Calculated properties

orthorhombic PbCl2, temperature: 300, carriers: holes, doping: 19
functional: AMSET in r2SCAN with spin-orbit coupling
S (AMSET, p = 10¹⁹ cm⁻³, T = 300 K): 459 μV/K

CaAl2 in Imma
functional: DFT-r2SCAN
ΔHf: -0.3 eV per atom
experimental value: CaAl2 (Fd-3m): formation enthalpy -100 kJ/mol